DFT results

1. Mg3SiO5 (space group P63mc): r2SCAN volume 10.7 Å³/atom